DFT results

r²SCAN gives In2Ga2NAs3 [Cm, #8] a mean nearest-neighbour (NN) separation for gallium of 1.977 angstrom and a mean nearest-neighbour (NN) separation for indium of 2.436 angstrom.
PET-MAD-S 1.6 (machine-learned potential) gives W2S3O3 [C2/m] (remark: doubtful: the cell and its end members may not have kept one structure) a mixing energy relative to WO3 and WS3 in the P4/nmm structure of 5.599 meV/atom.